Simulation summary

Formula; Symmetry; System; Method; Remark; Result
tantalum nitride(110) surface; I41md, No. 109; 5.1 Å thin film; HSE06; -; surface energy 3.27 J/m²
NiAgCu2; I4/mmm, No. 139; neutral H at an interstitial site (H_i), 32-atom supercell, referenced to the pure elements; HSE06; doubtful: it includes the strain energy of another functional's geometry; formation energy 0.18 eV
ordered NbW2.5Mo2.5; C2/m, No. 12; -; MS-PBEl; -; density of states within about 0.4 eV of the Fermi level 0.473 states/eV per atom
cobalt carbodiimide; P63/mmc, No. 194; -; PBEsol+DMFT; -; "largest lasting moment of a d shell in the paramagnet 0.382 μB; largest instantaneous moment of a d shell 1.367 μB"